First-principles data

| Formula | Space group | System | Method | Remark | Result |
|---|---|---|---|---|---|
| Fe2CoGe | #216 | - | GGA-PBEsol | doubtful: the average over energy may be far from the value at the Fermi level itself, and can even change the other way | density of states within about 0.4 eV of the Fermi level 0.631 states/eV per atom; spin polarisation near the Fermi level -4.09 % |
| HfTi2C2N | #156 | (11-20) surface plane, t_film = 6.2 Å | r²SCAN | - | calculated band gap 0.0 eV |
| ordered In0.2Al0.8P0.8Sb0.2 | #160 | V_{Sb}[0] defect, 40-site supercell | DD-r2SCANH | - | calculated widest gap near the Fermi level 0.486 eV; calculated gap between filled and empty levels 0.486 eV; net spin moment of the cell 1 μB; largest spin moment on one atom 0.193 μB |
| CaHgBr2 | #166 | (11-20) surface plane, t_film = 18.7 Å | HSE12s+SOC | doubtful: it includes the strain energy of another functional's geometry | surface energy 0.2 J/m2 |
| Sc2RuPd | #123 | - | GGA-PBEsol | - | formation energy -0.8 eV/atom |
| Hf2Sn | #140 | (101) surface plane, t_film = 12.9 Å | GGA-PBEsol | - | density of states within about 0.2 eV of the Fermi level 0.593 states/eV per atom |
| ScSbSe | - | slab model of the (110) surface, thickness t ≈ 11 Å (ordered-cell indices), Y substitution at the outermost Sc sites | GGA-PBEsol | - | density of states within about 0.2 eV of the Fermi level 0.407 states/eV per atom |
| Ti4AuC2As | #187 | - | PET-OMat-S (machine-learned potential) | - | formation energy -0.8 eV/atom |
| V2CrB6 | #191 | Zr_{V} defect, substituted fraction x = 1/12 | r²SCAN | - | density of states within about 0.4 eV of the Fermi level 0.368 states/eV per atom; spin polarisation near the Fermi level 0.31 %; largest spin moment on one atom 1.986 μB |
| ruthenium monoboride | #194 | (10-10) surface plane, t_film = 9.8 Å | SG4 | - | work function 5.0 eV |
| Cd3S2Se | #43 | Sb_{Se} defect, substituted fraction x = 1/4 | HSE | - | calculated widest gap near the Fermi level 0.810 eV; calculated gap between filled and empty levels 0.000 eV |
| VNi6Si | #123 | Ni_{Si}[0] defect, 32-atom supercell, referenced to the pure elements | GGA-PBEsol | - | formation energy 1.7 eV |
| ordered HgS0.4Te0.6 | #119 | (100) surface plane, t_film = 6.7 Å | HSE | doubtful: it includes the strain energy of another functional's geometry | surface energy 0.2 J/m2 |
| Pt6Al5In3Si | R3 | - | LDA | doubtful: it includes the strain energy of another functional's geometry | energy of mixing from Pt6In8Si and Pt6Al8Si in the R-3 structure 49.12 meV/atom |
| Mg2Al3GaO8 | Cm | - | r²SCAN | - | mean distance from Al to its 4 nearest neighbours 1.877 Å; mean distance from Ga to its 4 nearest neighbours 1.957 Å |
| La5YBi2Te4 | #5 | - | GGA-PBEsol | - | bulk modulus 59 GPa |